Calculated properties

crystal  symmetry  system  functional  remark  result
AlMe2Cl adsorbed on bare CoSi2(111), ending in a Si-Co-Si trilayer  -  coverage 0.91 × 10¹⁴ cm⁻², molecular state  rev-vdW-DF2  at best metastable, as a reacted form is lower in r2SCAN+rVV10  shortest adsorbate–surface Cl–Si distance 2.24 Å
Sc_Al–O_N pair at the 180° (11$\bar{2}$0) domain wall in wurtzite AlN  -  armchair inversion domain boundary, charge state +1, defect pair at (0.333, 0.667, 0) and (0.333, 0.667, -0.5) in the nonpolar parent cell, wall area 107 Å² per pair  PBEsol on r²SCAN+rVV10 geometries  not checked against measurements; uncorrected for its images' field, which can attract the wall  binding energy between defect and domain wall, E$_{b}$ > 0 for attraction 0.089 eV; unsigned energy difference of the defect between the two domains 0.264 eV
Pt impurity at the coincidence interface of (111)-oriented Cu and (0001)-oriented Ru  -  substituting on the most open Cu site, one solute atom per 0.72 nm², matched at 13:12 surface cells, rotated by 16.1°, Ru strained by -2.7% and -2.7%  r2SCAN  not checked against measurements; an idealized interface, with no sites tried inside the Ru  impurity segregation energy with respect to the substitutional position in bulk Cu (negative = attractive) 0.14 eV
amorphous InGaZnO4  -  In atom (bonded to 5 O and 1 H; to 6 O without the defect; 2.23 Å from the defect) at an O vacancy holding one H (charge +1; as H on metal; the missing O was bonded to 1 In, 1 Ga and 1 Zn; nearest metals Ga at 2.0 Å, In at 2.3 Å, Zn at 2.5 Å, Ga at 2.8 Å and Ga at 3.2 Å)  HSE06 on r²SCAN geometries  such values missed their lab check, which had only other elements; a learned potential made the glass  ¹¹⁵In quadrupole coupling C_Q (eQV_zz/h) -243 MHz
amorphous multicomponent oxide with In, Ga and Zn cations in a mole ratio of 3:1:1  -  O atom (bonded to 3 In and 1 Ga; 2.70 Å from the defect) at an O vacancy holding one H (charge +1; as H on metal; the missing O was bonded to 3 In; nearest metals In at 2.0 Å, In at 2.1 Å, In at 2.2 Å, In at 3.2 Å and Ga at 3.6 Å)  r2SCAN  not checked against measurements; a learned potential made the glass; without the cell's charged background, about 0.2 eV higher per unit of positive charge; with the core hole its sign may differ  initial-state chemical shift of the O 1s binding energy from its mean in the defect-free film 0.04 eV; initial-state ΔBE(O 1s) vs. the same atom without the defect 0.24 eV
gas-phase dissociation BCl2(OSiMe3)⁺ → BCl2⁺ + OSiMe3  -  -  ωB97M-V//ωB97X-D3(BJ)  not checked against measurements  D(0 K) 4.05 eV
single Na atom on freestanding pristine monolayer 1T-PtSe$_{2}$  -  -  HSE06+rVV10 on r²SCAN+rVV10 geometries  the same calculation in r2SCAN+rVV10 missed its lab check  binding energy at the global-minimum site with respect to the free atom, positive if bound 1.61 eV; relative energy of the permeation transition state (reference: isolated atom) 2.71 eV
Y$_{6}$Pt$_{13}$Al$_{4}$  Im$\bar{3}$m  r²SCAN geometry  LAK + Boltzmann transport with a constant relaxation time  the same calculation in r2SCAN missed its lab check on Hall coefficients for a constant mean free path  ordinary low-field Hall coefficient R$_{H}$ at 295 K (negative for electrons) 1.02 ×10⁻¹⁰ m³/C
TaN (tantalum mononitride)  P$\bar{6}$2m  O bound to the N vacancy, nearest neighbors of O: 5 Ta  r2SCAN  -  shortest O-Ta interatomic distance 2.06 Å; off-center displacement of O from the vacancy at the nearest ideal N site 0.01 Å
a-GaZnO (Ga:Zn = 1:1)  -  O atom (neighbours Ga at 1.89 Å (which has 4 O), Ga at 1.94 Å (5 O), Zn at 1.99 Å (3 O), Zn at 2.18 Å (4 O); 2.5 Å from the defect) at an O vacancy (charge 0; the missing O was bonded to 1 Ga and 3 Zn; nearest metals Zn at 1.5 Å, Ga at 1.7 Å, Zn at 1.8 Å, Zn at 2.5 Å and Ga at 3.3 Å)  HSE06 on r²SCAN geometries  such values missed their lab check; a learned potential made the glass  ¹⁷O quadrupole coupling C_Q (eQV_zz/h) 2.78 MHz; asymmetry η$_{Q}$ of the quadrupole coupling tensor 0.52
aqueous reaction of water with the SiGe model cluster Si(GeH$_{3}$)(OH)$_{2}$-GeH$_{3}$ that breaks the Si–Ge bond  -  associative route in pure H₂O, 3 explicit waters in addition to the reactants  LC-ωPBE-D3(BJ)/SMD//B3LYP-D4  this method missed its lab check; the change with temperature is unreliable; ωB97M-V's barriers for Ge and SiGe are far above those from measured etch rates  log10 of the Eyring rate constant per bond (s⁻¹) in pure water at 80 °C -2.3; log10 of the Eyring rate constant per bond (s⁻¹) in pure water at 160 °C -1.2
amorphous SiO$_{2}$ with a surface OH concentration of 4.1 × 10¹⁴ cm⁻²  -  etch step (*O)2Si(OH)2 + HCl(g) → (*O)SiCl(OH)2 + *OH (HCl breaking the Si-O back bond), starting geometry around one Si atom: Si-O bonds of 1.60, 1.63, 1.64 and 1.64 Å, in a cell of 1.45 nm²  transition-state theory on RPBE//r²SCAN+rVV10  r2SCAN+rVV10 missed its lab check on barriers; one patch of a glass that a learned potential made; one site of one small amorphous model; the surface is metastable, as it has a lower form  log10 of the rate in s⁻¹ at which a free site reacts over the barrier with the gas at 1 Torr, 25 °C -24.5; log10 of the rate in s⁻¹ at which a free site reacts over the barrier with the gas at 1 Torr, 250 °C -13.0; log10 of the rate in s⁻¹ at which a free site reacts over the barrier with the gas at 1 Torr, 600 °C -6.8